According to vdW-DF-cx, an intermetallic La<sub>4</sub>Pd<sub>2</sub>Ag<sub>5</sub>(001) slab (P2/m, No. 10) (film 8.9 angstroms in thickness) has a density of states within about 0.2 eV of the Fermi energy of 0.818 states/eV per atom.
According to OFR2, intermetallic WIr<sub>3</sub> (Pmmn, No. 59) has a density of states within about 0.2 eV of the Fermi energy of 0.615 states/eV per atom.
At the r2SCAN+rVV10 level, the (001) surface plane of yttrium scandium antimonide YScSb<sub>2</sub> (Pmmn, No. 59) (film 8.4 angstroms in thickness) shows a density of states within about 0.2 eV of the Fermi energy of 0.118 states/eV per atom.
According to HSE06, the (110) surface of MnRuNiGa (F-43m) (8.3 Å film) has a density of states within about 0.2 eV of the Fermi energy of 0.355 states/eV per atom, a spin polarisation near the Fermi level of -5.86 % and a largest local magnetic moment (spin contribution) of 4.256 Bohr magnetons.
According to PBEsol, the (11-20) surface of Hf2WTiC4 (R3m) (4.7 Å film) has a density of states within about 0.2 eV of the Fermi energy of 0.494 states/eV per atom.
At the PBEsol level, intermetallic Pd<sub>3</sub>Ni<sub>4</sub> (R3m, No. 160) shows a density of states within about 0.2 eV of the Fermi energy of 1.627 states/eV per atom, a spin polarisation near the Fermi level of -71.35 % and a largest local magnetic moment (spin contribution) of 0.846 Bohr magnetons.
According to r2SCAN, an intermetallic HfTiMnRh(110) slab (P4mm, No. 99) (film 4.4 angstroms in thickness) (remark: doubtful) has a density of states within about 0.2 eV of the Fermi energy of 0.968 states/eV per atom, a spin polarisation near the Fermi level of -41.37 % and a largest local magnetic moment (spin contribution) of 3.250 Bohr magnetons.
According to LDA, the (100) surface of BaMgAg2In (I-4m2) (6.8 Å film) (remark: doubtful) has a density of states within about 0.2 eV of the Fermi energy of 0.484 states/eV per atom.
According to WC, the (110) surface of In2Ge (Fm-3m) (4.8 Å film) (remark: doubtful) has a density of states within about 0.2 eV of the Fermi energy of 0.758 states/eV per atom.
At the PBEsol level, an intermetallic U<sub>2</sub>Fe<sub>2</sub>Sn(100) slab (P4/mbm, No. 127) (film 7.2 angstroms in thickness) shows a density of states within about 0.2 eV of the Fermi energy of 1.791 states/eV per atom and a spin polarisation near the Fermi level of 22.09 %.
According to r2SCAN+rVV10, a sheet of zirconium vanadium sulfide Zr<sub>3</sub>VS<sub>8</sub> (R-3m, No. 166) (thickness of 2 layers) has a density of states within about 0.2 eV of the Fermi energy of 0.283 states/eV per atom, a spin polarisation near the Fermi level of 98.99 % and a largest local magnetic moment (spin contribution) of 1.153 Bohr magnetons.
According to PBEsol, an intermetallic VCu<sub>2</sub>(10-10) slab (P6/mmm, No. 191) (film 7.2 angstroms in thickness) has a density of states within about 0.2 eV of the Fermi energy of 0.970 states/eV per atom.
At the LDA level, the calcium nickel antimonide CaNiSb<sub>2</sub> (P4/nmm, No. 129) (remark: doubtful) shows a density of states within about 0.2 eV of the Fermi energy of 0.538 states/eV per atom.
At the r2SCAN+SOC level, an intermetallic Sr<sub>3</sub>PdSn<sub>3</sub>Bi<sub>2</sub>(10-10) slab (P-62m, No. 189) (film 21.2 angstroms in thickness) shows a density of states within about 0.2 eV of the Fermi energy of 0.366 states/eV per atom.
According to PBEsol+D3(BJ), Bi (P6<sub>3</sub>/mmc, No. 194) (remark: doubtful: the k-mesh, or the interpolation on it, may be too coarse) has a density of states within about 0.2 eV of the Fermi energy of 0.406 states/eV per atom and an average band velocity magnitude at E<sub>F</sub> of 2.906 10⁵ m/s.
According to AM05, FePtCu (Imm2) has a density of states within about 0.2 eV of the Fermi energy of 0.585 states/eV per atom, an average band velocity magnitude at E<sub>F</sub> of 4.459 10⁵ m/s, a spin polarisation near the Fermi level of -45.98 % and a largest local magnetic moment (spin contribution) of 2.840 Bohr magnetons.
At the r2SCAN level, a (110) film of intermetallic MgTiCuIn (ca. 11 Å thick, outermost indium exchanged for aluminum) shows a density of states within about 0.2 eV of the Fermi energy of 0.488 states/eV per atom, a spin polarisation near the Fermi level of 8.34 % and a largest local magnetic moment (spin contribution) of 0.929 Bohr magnetons.
According to v2-sregTM, a (10-11) film of intermetallic IrPd<sub>2</sub>Sn<sub>4</sub> (about 11 Å thick, orientation given in the ordered crystal's axes, with germanium in place of the outermost tin) has a density of states within about 0.2 eV of the Fermi energy of 0.400 states/eV per atom.
At the LDA level, an intermetallic Ni<sub>3</sub>CuAl<sub>2</sub>(101) slab (P4/mmm, No. 123) (film 8.2 angstroms in thickness) shows a density of states within about 0.2 eV of the Fermi energy of 0.538 states/eV per atom.
According to r2SCAN, intermetallic Ti<sub>2</sub>WNi (P4/mmm, No. 123) has a density of states within about 0.2 eV of the Fermi energy of 0.871 states/eV per atom and an average band velocity magnitude at E<sub>F</sub> of 3.398 10⁵ m/s.
According to LDA, the (10-10) surface plane of lanthanum bismuth selenide La<sub>3</sub>Bi<sub>2</sub>Se (P-3m1, No. 164) (film 15.7 angstroms in thickness) has a density of states within about 0.2 eV of the Fermi energy of 0.518 states/eV per atom.
According to PBEsol, the tantalum sulfide Ta<sub>2</sub>S<sub>3</sub> (P2<sub>1</sub>/m, No. 11) has a density of states within about 0.2 eV of the Fermi energy of 0.395 states/eV per atom, a shear modulus (VRH average) of 60.56 GPa, a Hill-averaged Young's modulus of 153.4 GPa, an isotropic Poisson ratio (VRH) of 0.267, a longitudinal sound velocity v<sub>l</sub> (polycrystalline) of 4.624 km s⁻¹ and a transverse acoustic velocity v<sub>T</sub> in polycrystalline form of 2.607 km s⁻¹.
According to HSE12s, the (110) surface of Fe2CoPd3 (P4/mmm) (7.5 Å film) has a density of states within about 0.2 eV of the Fermi energy of 0.247 states/eV per atom, a spin polarisation near the Fermi level of -30.83 % and a largest local magnetic moment (spin contribution) of 3.660 Bohr magnetons.
At the r2SCAN+SOC level, an intermetallic Ta<sub>2</sub>NbW<sub>3</sub>Mo<sub>6</sub>(001) slab (Immm, No. 71) (film 20.1 angstroms in thickness) shows a density of states within about 0.2 eV of the Fermi energy of 0.554 states/eV per atom.
According to r2SCAN, an intermetallic MoPd<sub>3</sub>(100) slab (I4/mmm, No. 139) (film 3.8 angstroms in thickness) has a density of states within about 0.2 eV of the Fermi energy of 1.088 states/eV per atom.
According to r2SCAN, an intermetallic Fe<sub>3</sub>Sn(10-10) slab (P6<sub>3</sub>/mmc, No. 194) (film 9.3 angstroms in thickness) has a density of states within about 0.2 eV of the Fermi energy of 0.563 states/eV per atom, a spin polarisation near the Fermi level of -32.08 % and a largest local magnetic moment (spin contribution) of 2.782 Bohr magnetons.
At the BEEF-vdW level, an intermetallic TaPt(110) slab (P4/mmm, No. 123) (film 13.8 angstroms in thickness) shows a density of states within about 0.2 eV of the Fermi energy of 0.827 states/eV per atom.
At the MS0 level, HfAuZn4 (P6/mmm) shows a density of states within about 0.2 eV of the Fermi energy of 0.344 states/eV per atom.
At the PBEsol level, an intermetallic FeRh<sub>5</sub>Ga<sub>4</sub>(110) slab (P4/mmm, No. 123) (film 8.4 angstroms in thickness) shows a density of states within about 0.2 eV of the Fermi energy of 0.507 states/eV per atom, a spin polarisation near the Fermi level of -3.45 % and a largest local magnetic moment (spin contribution) of 3.247 Bohr magnetons.
At the LDA level, Sb<sub>4</sub>Se<sub>3</sub>Te<sub>3</sub> (Immm, No. 71) shows a density of states within about 0.2 eV of the Fermi energy of 0.592 states/eV per atom.
At the vdW-DF2 level, Ca5Ag (C2/m) shows a density of states within about 0.2 eV of the Fermi energy of 1.100 states/eV per atom.
At the r2SCAN level, the (100) surface plane of zirconium cobalt phosphide ZrCo<sub>2</sub>P<sub>2</sub> (I4/mmm, No. 139) (film 5.5 angstroms in thickness) shows a density of states within about 0.2 eV of the Fermi energy of 0.637 states/eV per atom, a spin polarisation near the Fermi level of 13.96 % and a largest local magnetic moment (spin contribution) of 0.391 Bohr magnetons.